When B1 Pd2 (space group Pnnm, no. 58) is calculated with optB88-vdW, the frequency of the lowest Γ-point optical mode (negative values denote imaginary frequencies) is 102.2 1/cm.